Simulation summary

According to PBEsol, UFe4Si4 (uranium iron silicide) [I4/m] (+1.2% (001) biaxial strain) (remark: not the ground state) has a cell length a of 7.653 Å, a unit-cell edge length c of 4.096 Å, a D_calc of 7.942 g/cc, a ⟨d_NN⟩ of 2.339 Å, a distance from uranium to the furthest atom in its first coordination sphere of 3.173 Å and a strain perpendicular to the (001) plane of -0.864 %.